Simulation summary

formula & symmetry & case & expt. & theory & remark & result \\
\hline
Sc$_5$Sn$_3$ & P6$_3$/mcm, #193 & - & - & r²SCAN+rVV10 & - & bulk modulus 80 GPa \\
GeS$_7$Sb$_4$ & P$\bar{3}$m1, #164 & - & - & r²SCAN+D4 & - & energy of formation -0.2 eV/atom \\
wurtzite CdSe & P6$_3$mc, #186 & - & formation enthalpy = -136 kJ/mol & HSE06+D3 & - & energy of formation -0.7 eV/atom \\
BaO$_9$V$_4$ & P2/c, #13 & (100) face & - & r²SCAN+U & - & surface energy 0.5 J/m2 \\
NbRuB & Cmcm & (010) surface & - & DFT (r2SCAN) & on (010), with the saddle 0.26 eV below the gas & barrier to splitting gaseous H2O in r2SCAN 0.00 eV \\
Mg$_3$O$_6$Ru & R3, #146 & neutral oxygen vacancy (V$_{O}$) & - & DFT (r2SCAN) & - & change of the net moment by a vacancy 2 μB \\
N$_5$Sc$_4$Ti & I4/mmm, #139 & - & - & DFT (r2SCAN) & - & surface energy of the lowest termination of the easiest face at the N-rich limit 1.36 J/m² \\
CoO$_7$Sc$_3$ & Amm2, #38 & - & - & DFT (r2SCAN) & - & density 4.41 g/cm³; energy above competing phases 105 meV/atom; cohesive energy 6.17 eV/atom \\
InLa$_2$Te & Cmcm, #63 & - & - & hybrid DFT (HSE06) & - & calculated band gap 0.0 eV \\
InPdZn & Cmcm, #63 & - & - & r²SCAN+rVV10 & - & net moment 0.0 μB/atom \\
Al$_2$O$_6$Sr$_3$ & P1, #1 & - & - & an optimally tuned hybrid (PBE-based, with a spin-orbit correction) & - & calculated excess of the least direct gap over the band gap, by the optimally tuned hybrid 0.00 eV \\
OSc$_3$Zr & Cm, #8 & - & - & DFT (r2SCAN) & - & density 4.19 g/cm³; energy above competing phases 34 meV/atom; cohesive energy 5.38 eV/atom; states at Fermi level 0.59 per eV per atom \\